Calculated properties

| Crystal | Symmetry | System | Theory | Remark | Result |
|---|---|---|---|---|---|
| 2H-tungsten(IV) sulfide | P6_3/mmc, No. 194 | C on the S site (C_S), 2H structure, lattice parameters fixed at measured values, net charge 0 | r2SCAN | such values missed their lab check, which had only other elements | initial-state W 4f binding-energy shift from the perfect crystal (mean over 3 atoms 2.0 Å from the defect's centre) -0.22 eV; initial-state S 2p binding-energy shift from the perfect crystal (one atom 2.6 Å from the defect's centre) -0.04 eV; initial-state S 2p binding-energy shift from the perfect crystal (mean over 6 atoms 3.2 Å from the defect's centre) -0.04 eV; initial-state W 4f binding-energy shift from the perfect crystal (mean over 3 atoms 3.8 Å from the defect's centre) -0.05 eV; initial-state S 2p binding-energy shift from the perfect crystal (mean over 5 atoms 4.0 Å from the defect's centre) -0.08 eV |
| 2H-tungsten(IV) selenide | P6_3/mmc, No. 194 | selenium divacancy (Va_Se–Va_Se), 2H structure, lattice parameters fixed at measured values, net charge 0 | r2SCAN | such values missed their lab check, which had only other elements | initial-state W 4f binding-energy shift from the perfect crystal (mean over 3 atoms 1.6 Å from the defect's centre) 0.02 eV; initial-state Se 3d binding-energy shift from the perfect crystal (mean over 2 atoms 3.5 Å from the defect's centre) 0.11 eV; initial-state Se 3d binding-energy shift from the perfect crystal (mean over 10 atoms 3.6 Å from the defect's centre) 0.11 eV; initial-state Se 3d binding-energy shift from the perfect crystal (one atom 5.2 Å from the defect's centre) -0.02 eV |